Hf3CuGa3 (space group C2/m) by r²SCAN -> DOS near EF (about ±0.4 eV) 0.525 states/eV per atom
Hf4Co7Ge6 (space group Im-3m) by LDA -> DOS near EF (about ±0.4 eV) 0.516 states/eV per atom
Zr2WMoS8 (space group Pmm2), P substituting for S (next to 2 Mo and 1 Zr), 1 in 16 by rVV10 -> DOS near EF (about ±0.4 eV) 0.562 states/eV per atom
MgLa2Zn3Ga4 (space group C222), germanium at the gallium position (site 2 of 3), substituted fraction x = 1/12 by PBEsol -> DOS near EF (about ±0.4 eV) 0.323 states/eV per atom